PBEsol on r²SCAN+rVV10 geometries run on In/Ta-substituted SrHfO3 in the perovskite structure (1 Hf-site In and 1 Hf-site Ta per 8 f.u.), lowest-energy config. found, stress = 0, SG P-1, pseudocubic a ≤ b ≤ c (remark: not checked against measurements) finished: mean Sr Born charge Z* parallel to a = 2.48 e, mean strontium dynamical effective charge along the b axis = 2.54 e, mean Born effective charge Z*_cc of Sr = 2.54 e, mean Hf Born charge Z* parallel to a = 5.72 e, mean hafnium dynamical effective charge along the b axis = 5.71 e, mean Born effective charge Z*_cc of Hf = 5.70 e
PBEsol on r²SCAN+rVV10 geometries run on perovskite-phase SrZrO3 with 1 magnesium substituted for zirconium and 1 oxygen vacancy for every 8 formula units, zero-stress geometry in P1, lowest-energy atomic arrangement found, axes chosen so that a_pc ≤ b_pc ≤ c_pc (remark: not checked against measurements) finished: mean Sr Born charge Z* parallel to a = 2.52 e, mean strontium dynamical effective charge along the b axis = 2.45 e, mean Born effective charge Z*_cc of Sr = 2.49 e, mean Zr Born charge Z* parallel to a = 5.51 e, mean zirconium dynamical effective charge along the b axis = 5.66 e, mean Born effective charge Z*_cc of Zr = 5.64 e
PBEsol on r²SCAN+rVV10 geometries run on perovskite SrHfO3 with 1 Zn for Hf and 1 O vacancy in 8 formula units, lowest arrangement found, stress-free, space group P1, pseudocubic axes a ≤ b ≤ c (remark: not checked against measurements) finished: mean Sr Born charge Z* parallel to a = 2.54 e, mean strontium dynamical effective charge along the b axis = 2.47 e, mean Born effective charge Z*_cc of Sr = 2.51 e, mean Hf Born charge Z* parallel to a = 5.30 e, mean hafnium dynamical effective charge along the b axis = 5.53 e, mean Born effective charge Z*_cc of Hf = 5.52 e